Relaxed structures from a DFT study of F on C's site at the Si core of the Lomer edge dislocation in SiC (F-43m)

They can include metastable forms and reference structures, such as a clean host or a free molecule. Learned potentials proposed many of the starting structures, and made any amorphous part.

The defect in the dipole's cell (C279FSi280, charge -1), relaxed in r2SCAN:
560
Lattice="15.3561 -15.482 -1.5404 15.3562 15.482 1.5401 0 0 12.3218" pbc="T T T"
Si 15.303 -13.821 -0.001
C 13.908 -12.651 0
C 16.956 -12.724 -0.001
Si 15.741 -9.394 0.001
Si 18.818 -9.435 0.002
Si 12.733 -9.317 0
Si 9.725 -9.205 0
C 14.272 -8.263 0.001
C 17.307 -8.301 0.002
C 20.418 -8.339 0.005
C 8.185 -8.192 0
C 11.266 -8.205 0
Si 6.648 -5.157 0
Si 9.727 -5.159 0
Si 12.742 -5.074 0.001
Si 15.743 -4.995 0.003
Si 18.825 -4.949 0.003
Si 21.967 -4.882 0.002
Si 25.117 -4.882 0.001
C 8.188 -4.173 0
C 5.178 -4.053 -0.001
C 11.202 -4.062 0.001
C 14.18 -3.919 0.004
C 17.224 -3.865 0.002
C 20.345 -3.793 0.002
C 26.743 -3.791 0.001
C 23.543 -3.694 0.001
Si 7.037 -1.02 -0.003
Si 9.368 -1.043 0.003
Si 4.131 -0.705 0.013
Si 12.283 -0.738 0.025
Si 1.102 -0.589 0.001
Si 15.289 -0.599 0.001
Si 18.373 -0.523 0
Si 28.719 -0.518 0.001
Si 21.555 -0.37 0
Si 25.53 -0.367 0
C 10.639 0.272 0.036
C 8.165 2.43 1.402
C 15.061 -14.906 1.54
Si 14.069 -11.563 1.54
Si 17.118 -11.631 1.539
C 18.755 -10.561 1.539
C 15.66 -10.489 1.54
C 12.674 -10.373 1.54
Si 8.185 -7.18 1.54
Si 11.271 -7.185 1.541
Si 14.288 -7.196 1.541
Si 17.326 -7.192 1.543
Si 20.431 -7.198 1.544
Si 23.542 -7.208 1.54
C 6.639 -6.172 1.54
C 9.733 -6.174 1.541
C 12.778 -6.12 1.541
C 15.791 -6.087 1.543
C 18.867 -6.074 1.544
C 21.988 -6.038 1.542
Si 8.188 -3.17 1.54
Si 5.249 -3.011 1.54
Si 11.135 -3.024 1.544
Si 14.066 -2.841 1.55
Si 17.11 -2.762 1.542
Si 20.262 -2.667 1.542
Si 26.825 -2.667 1.541
Si 23.541 -2.537 1.541
C 9.611 -2.055 1.542
C 6.774 -2.04 1.535
C 15.485 -1.682 1.543
C 18.573 -1.617 1.541
C 28.519 -1.613 1.541
C 21.778 -1.483 1.541
C 25.31 -1.48 1.541
Si 6.214 1.44 1.504
Si 10.194 1.413 1.507
Si 3.031 1.595 1.536
Si 13.353 1.586 1.535
Si 16.429 1.657 1.539
Si 19.441 1.757 1.54
Si 27.642 1.758 1.54
Si 22.253 2.083 1.54
Si 24.83 2.086 1.54
C 4.761 2.66 1.53
C 11.617 2.651 1.531
C 14.775 2.755 1.538
C 17.821 2.83 1.539
C 20.702 3.049 1.54
C 26.382 3.05 1.54
C 23.542 3.323 1.54
Si 6.601 5.965 1.542
Si 9.759 5.953 1.537
Si 12.902 6.039 1.538
Si 15.983 6.086 1.54
Si 18.992 6.164 1.54
Si 22 6.277 1.54
C 8.184 7.111 1.537
C 11.302 7.136 1.541
C 14.417 7.177 1.539
C 17.454 7.22 1.54
C 20.459 7.278 1.541
Si 18.994 10.414 1.54
Si 12.906 10.533 1.542
Si 15.992 10.491 1.541
C 14.51 11.621 1.542
C 17.558 11.572 1.542
C 3.908 -1.774 1.551
C 12.482 -1.793 1.559
Si 8.183 3.584 3.03
Si 15.31 -13.82 3.08
C 13.912 -12.651 3.08
C 16.964 -12.724 3.08
Si 15.746 -9.397 3.08
Si 18.827 -9.444 3.08
Si 12.735 -9.318 3.08
Si 9.726 -9.206 3.08
C 20.431 -8.356 3.081
C 14.275 -8.266 3.08
C 17.314 -8.308 3.081
C 8.185 -8.193 3.08
C 11.268 -8.207 3.08
Si 6.647 -5.157 3.081
Si 9.725 -5.159 3.081
Si 12.739 -5.075 3.082
Si 15.741 -4.995 3.084
Si 18.825 -4.949 3.081
Si 21.968 -4.884 3.081
Si 25.117 -4.884 3.08
C 8.186 -4.172 3.082
C 5.178 -4.054 3.081
C 11.2 -4.063 3.083
C 14.176 -3.919 3.086
C 17.222 -3.864 3.082
C 20.344 -3.793 3.081
C 26.744 -3.792 3.08
C 23.543 -3.695 3.081
Si 7.039 -1.029 3.076
Si 9.341 -1.038 3.078
Si 4.173 -0.676 3.078
Si 12.213 -0.687 3.08
Si 1.118 -0.584 3.08
Si 15.263 -0.59 3.08
Si 18.363 -0.521 3.081
Si 28.726 -0.517 3.08
Si 21.552 -0.37 3.081
Si 25.532 -0.367 3.08
C 5.899 0.389 3.071
C 10.485 0.376 3.074
C 2.793 0.516 3.08
C 13.587 0.509 3.079
C 16.672 0.573 3.08
C 19.764 0.673 3.08
C 27.323 0.675 3.081
C 22.725 1.067 3.081
C 24.361 1.07 3.08
Si 4.902 3.761 3.076
Si 11.47 3.757 3.075
Si 14.61 3.848 3.079
Si 17.657 3.916 3.08
Si 20.607 4.099 3.08
Si 26.475 4.101 3.08
Si 23.541 4.287 3.08
C 6.59 4.784 3.07
C 9.778 4.777 3.068
C 12.971 4.918 3.077
C 16.067 4.993 3.079
C 19.053 5.109 3.08
C 22.011 5.271 3.08
C 25.071 5.271 3.08
Si 11.295 8.28 3.082
Si 14.402 8.288 3.081
Si 17.442 8.288 3.081
Si 20.457 8.298 3.081
C 9.741 9.444 3.081
C 12.861 9.407 3.082
C 15.939 9.398 3.081
C 18.952 9.367 3.081
Si 14.626 12.722 3.082
Si 17.676 12.652 3.086
C 16.254 13.808 3.082
C 15.061 -14.906 4.621
Si 14.069 -11.564 4.621
Si 17.118 -11.631 4.622
C 18.755 -10.561 4.622
C 15.66 -10.489 4.621
C 12.673 -10.373 4.62
Si 8.184 -7.181 4.62
Si 11.27 -7.186 4.62
Si 14.288 -7.197 4.62
Si 17.327 -7.194 4.619
Si 20.431 -7.199 4.617
Si 23.542 -7.208 4.62
C 6.639 -6.173 4.62
C 9.732 -6.175 4.62
C 12.778 -6.122 4.62
C 15.792 -6.089 4.62
C 18.867 -6.075 4.618
C 21.988 -6.038 4.62
Si 8.187 -3.166 4.62
Si 5.251 -3.009 4.62
Si 11.127 -3.017 4.62
Si 14.051 -2.828 4.62
Si 17.103 -2.76 4.62
Si 20.259 -2.666 4.621
Si 26.826 -2.666 4.62
Si 23.541 -2.537 4.62
C 6.771 -2.038 4.62
C 9.608 -2.045 4.62
C 3.927 -1.755 4.621
C 12.454 -1.765 4.62
C 15.473 -1.676 4.62
C 18.567 -1.615 4.62
C 28.523 -1.611 4.62
C 21.776 -1.482 4.621
C 25.312 -1.48 4.62
Si 6.235 1.439 4.62
Si 10.143 1.434 4.62
Si 3.045 1.599 4.621
Si 13.332 1.594 4.62
Si 16.42 1.659 4.62
Si 19.438 1.757 4.621
Si 27.646 1.759 4.62
Si 22.253 2.084 4.621
Si 24.831 2.086 4.621
C 8.183 2.408 4.62
C 4.776 2.658 4.621
C 11.598 2.653 4.619
C 14.765 2.755 4.619
C 17.816 2.83 4.62
C 20.701 3.048 4.621
C 26.384 3.05 4.62
C 23.542 3.322 4.621
Si 6.622 5.94 4.62
Si 9.748 5.935 4.62
Si 12.9 6.035 4.62
Si 15.981 6.084 4.62
Si 18.991 6.163 4.62
Si 22 6.276 4.62
C 8.187 7.104 4.62
C 11.296 7.123 4.62
C 14.414 7.175 4.62
C 17.453 7.219 4.62
C 20.459 7.277 4.62
Si 18.994 10.414 4.621
Si 12.906 10.532 4.621
Si 15.992 10.49 4.622
C 14.511 11.621 4.621
C 17.558 11.571 4.624
Si 15.303 -13.821 6.162
C 13.908 -12.651 6.161
C 16.956 -12.724 6.162
Si 15.741 -9.395 6.16
Si 18.818 -9.436 6.159
Si 12.733 -9.318 6.16
Si 9.725 -9.206 6.161
C 14.272 -8.264 6.16
C 17.307 -8.303 6.159
C 20.418 -8.34 6.156
C 8.184 -8.192 6.161
C 11.266 -8.206 6.16
Si 6.647 -5.157 6.16
Si 9.724 -5.159 6.159
Si 12.739 -5.075 6.158
Si 15.741 -4.995 6.157
Si 18.824 -4.948 6.158
Si 21.967 -4.882 6.159
Si 25.117 -4.882 6.159
C 8.186 -4.172 6.159
C 5.178 -4.053 6.16
C 11.2 -4.063 6.157
C 14.176 -3.919 6.154
C 17.221 -3.864 6.158
C 20.343 -3.793 6.159
C 26.744 -3.791 6.159
C 23.543 -3.694 6.16
Si 7.04 -1.029 6.165
Si 9.342 -1.038 6.163
Si 4.173 -0.675 6.163
Si 12.214 -0.687 6.16
Si 1.118 -0.584 6.161
Si 15.263 -0.59 6.161
Si 18.363 -0.521 6.161
Si 28.726 -0.517 6.16
Si 21.552 -0.37 6.161
Si 25.532 -0.367 6.161
C 5.899 0.389 6.17
C 10.485 0.376 6.165
C 2.793 0.516 6.162
C 13.587 0.509 6.16
C 16.672 0.573 6.16
C 19.764 0.672 6.16
C 27.323 0.675 6.161
C 22.724 1.067 6.161
C 24.361 1.07 6.161
Si 8.183 3.584 6.21
Si 4.902 3.761 6.166
Si 11.47 3.757 6.163
Si 14.61 3.848 6.16
Si 17.657 3.916 6.16
Si 20.607 4.099 6.161
Si 26.475 4.101 6.161
Si 23.54 4.287 6.161
C 6.59 4.784 6.171
C 9.778 4.777 6.172
C 12.971 4.918 6.162
C 16.067 4.993 6.16
C 19.053 5.109 6.161
C 22.011 5.271 6.161
C 25.07 5.271 6.161
Si 11.295 8.279 6.158
Si 14.401 8.287 6.16
Si 17.442 8.287 6.16
Si 20.457 8.297 6.161
C 9.741 9.444 6.16
C 12.861 9.407 6.159
C 15.938 9.396 6.16
C 18.952 9.366 6.16
Si 14.63 12.724 6.16
Si 17.686 12.661 6.16
C 16.262 13.812 6.161
C 15.046 -14.909 7.701
Si 14.061 -11.563 7.702
Si 17.099 -11.63 7.703
C 15.648 -10.485 7.701
C 18.731 -10.548 7.701
C 12.668 -10.371 7.701
Si 8.185 -7.18 7.701
Si 11.27 -7.184 7.7
Si 14.286 -7.195 7.7
Si 17.322 -7.19 7.699
Si 20.424 -7.187 7.696
Si 23.541 -7.199 7.7
C 6.639 -6.172 7.701
C 9.732 -6.173 7.7
C 12.777 -6.119 7.699
C 15.788 -6.085 7.699
C 18.862 -6.069 7.698
C 21.985 -6.033 7.699
Si 8.188 -3.17 7.7
Si 5.249 -3.011 7.701
Si 11.135 -3.024 7.697
Si 14.067 -2.842 7.691
Si 17.11 -2.763 7.699
Si 20.261 -2.667 7.701
Si 26.825 -2.667 7.7
Si 23.541 -2.537 7.7
C 9.612 -2.055 7.698
C 6.774 -2.04 7.705
C 3.908 -1.774 7.691
C 12.482 -1.794 7.681
C 15.485 -1.683 7.698
C 18.573 -1.617 7.7
C 28.519 -1.613 7.7
C 21.778 -1.483 7.701
C 25.31 -1.48 7.7
Si 6.214 1.44 7.737
Si 10.194 1.413 7.733
Si 3.031 1.595 7.706
Si 13.353 1.586 7.704
Si 16.429 1.657 7.702
Si 19.441 1.756 7.701
Si 27.642 1.758 7.701
Si 22.253 2.083 7.701
Si 24.83 2.086 7.701
C 4.761 2.66 7.712
C 11.617 2.651 7.708
C 14.775 2.755 7.701
C 17.821 2.83 7.7
C 20.702 3.049 7.701
C 26.382 3.05 7.701
C 23.541 3.322 7.701
Si 6.601 5.964 7.699
Si 9.759 5.953 7.703
Si 12.902 6.039 7.701
Si 15.983 6.085 7.7
Si 18.992 6.164 7.701
Si 22 6.276 7.701
C 8.183 7.111 7.703
C 11.302 7.136 7.698
C 14.416 7.177 7.701
C 17.454 7.22 7.701
C 20.459 7.277 7.701
Si 18.994 10.414 7.7
Si 12.906 10.534 7.698
Si 15.993 10.49 7.698
C 14.511 11.622 7.699
C 17.559 11.572 7.697
C 8.165 2.43 7.838
Si 15.28 -13.822 9.241
C 13.891 -12.651 9.241
C 16.909 -12.725 9.242
Si 15.737 -9.393 9.241
Si 18.809 -9.43 9.241
Si 12.731 -9.317 9.241
Si 9.724 -9.205 9.241
C 14.269 -8.262 9.241
C 17.301 -8.298 9.241
C 20.403 -8.321 9.241
C 8.184 -8.191 9.241
C 11.265 -8.204 9.241
Si 6.648 -5.157 9.241
Si 9.726 -5.159 9.241
Si 12.741 -5.074 9.24
Si 15.742 -4.995 9.24
Si 18.824 -4.948 9.241
Si 21.967 -4.881 9.241
Si 25.117 -4.881 9.241
C 8.188 -4.173 9.241
C 5.178 -4.053 9.242
C 11.202 -4.062 9.24
C 14.179 -3.919 9.238
C 17.224 -3.865 9.24
C 20.344 -3.793 9.241
C 26.744 -3.79 9.241
C 23.543 -3.693 9.241
Si 7.037 -1.02 9.244
Si 9.369 -1.043 9.238
Si 4.131 -0.704 9.229
Si 12.284 -0.738 9.215
Si 1.102 -0.589 9.24
Si 15.289 -0.599 9.239
Si 18.373 -0.523 9.241
Si 28.719 -0.518 9.241
Si 21.555 -0.37 9.241
Si 25.53 -0.367 9.241
C 5.802 0.325 9.222
C 10.64 0.271 9.203
C 2.762 0.504 9.241
C 13.633 0.489 9.237
C 16.692 0.569 9.24
C 19.772 0.671 9.241
C 27.316 0.673 9.241
C 22.726 1.067 9.241
C 24.361 1.07 9.241
Si 4.863 3.773 9.246
Si 11.483 3.757 9.243
Si 14.62 3.848 9.24
Si 17.662 3.916 9.241
Si 20.609 4.099 9.241
Si 26.471 4.101 9.241
Si 23.54 4.288 9.241
C 6.532 4.846 9.25
C 12.978 4.921 9.244
C 16.072 4.995 9.24
C 19.055 5.11 9.241
C 22.012 5.272 9.241
C 25.069 5.272 9.241
Si 11.3 8.289 9.237
Si 14.404 8.291 9.239
Si 17.443 8.288 9.241
Si 20.457 8.299 9.241
C 9.742 9.449 9.239
C 12.865 9.412 9.239
C 15.941 9.4 9.24
C 18.953 9.368 9.241
Si 14.626 12.722 9.24
Si 17.677 12.652 9.235
C 16.255 13.808 9.239
C 9.805 4.823 9.252
Si 8.142 3.748 9.401
C 15.046 -14.909 10.782
Si 14.061 -11.563 10.781
Si 17.099 -11.629 10.78
C 15.648 -10.485 10.782
C 18.731 -10.547 10.782
C 12.668 -10.371 10.782
Si 8.185 -7.179 10.782
Si 11.27 -7.184 10.782
Si 14.286 -7.195 10.782
Si 17.323 -7.189 10.783
Si 20.424 -7.187 10.786
Si 23.541 -7.199 10.782
C 6.639 -6.172 10.782
C 9.733 -6.173 10.782
C 12.778 -6.118 10.782
C 15.789 -6.085 10.782
C 18.862 -6.069 10.784
C 21.986 -6.033 10.783
Si 8.19 -3.171 10.781
Si 5.251 -3.008 10.782
Si 11.14 -3.021 10.781
Si 14.071 -2.842 10.782
Si 17.114 -2.764 10.782
Si 20.263 -2.668 10.783
Si 26.824 -2.667 10.782
Si 23.541 -2.537 10.782
C 9.613 -2.053 10.781
C 6.779 -2.038 10.781
C 3.909 -1.771 10.782
C 12.489 -1.792 10.781
C 15.492 -1.685 10.781
C 18.577 -1.618 10.782
C 28.517 -1.613 10.782
C 21.78 -1.483 10.782
C 25.31 -1.481 10.782
Si 10.526 1.208 10.781
Si 5.92 1.349 10.782
Si 2.966 1.594 10.782
F 8.947 1.563 10.78
Si 13.414 1.57 10.78
Si 16.447 1.655 10.781
Si 19.447 1.756 10.781
Si 27.634 1.758 10.781
Si 22.254 2.083 10.782
Si 24.828 2.086 10.781
C 11.68 2.63 10.78
C 4.622 2.667 10.782
C 14.805 2.755 10.78
C 17.832 2.83 10.781
C 20.705 3.049 10.782
C 26.377 3.051 10.781
C 23.541 3.323 10.782
Si 6.577 6 10.782
Si 9.777 5.985 10.781
Si 12.907 6.044 10.78
Si 15.985 6.087 10.781
Si 18.993 6.164 10.781
Si 22 6.277 10.782
C 8.182 7.123 10.781
C 11.313 7.152 10.781
C 14.42 7.18 10.781
C 17.456 7.221 10.781
C 20.46 7.278 10.782
Si 18.994 10.414 10.782
Si 12.906 10.534 10.781
Si 15.993 10.491 10.78
C 14.51 11.622 10.781
C 17.559 11.572 10.78
Si 8.141 3.747 12.161
C 5.801 0.325 12.341
C 2.762 0.504 12.322
C 13.632 0.489 12.324
C 16.692 0.569 12.322
C 19.772 0.671 12.322
C 27.316 0.673 12.322
C 22.726 1.067 12.322
C 24.361 1.07 12.322
Si 4.863 3.773 12.317
Si 11.483 3.757 12.318
Si 14.62 3.849 12.32
Si 17.662 3.916 12.321
Si 20.609 4.1 12.322
Si 26.471 4.102 12.321
Si 23.54 4.288 12.322
C 6.532 4.846 12.313
C 9.805 4.822 12.309
C 12.978 4.921 12.316
C 16.073 4.995 12.321
C 19.056 5.11 12.322
C 22.012 5.272 12.322
C 25.069 5.272 12.322
Si 11.299 8.29 12.324
Si 14.404 8.291 12.322
Si 17.443 8.288 12.322
Si 20.457 8.299 12.322
C 9.742 9.449 12.322
C 12.865 9.412 12.323
C 15.941 9.4 12.322
C 18.952 9.368 12.322
Si 14.624 12.721 12.322
Si 17.676 12.653 12.322
C 16.252 13.806 12.322
